Calculated properties

According to DFT (LDA), Ga$_3$Al$_3$PAs$_2$Sb$_3$ (No. 8) (remark: doubtful: it includes the strain energy of another functional's geometry) has a Ga$_6$PAs$_2$Sb$_3$–Al$_6$PAs$_2$Sb$_3$ mixing energy (Cm endmembers as reference) of 20.72 meV atom⁻¹.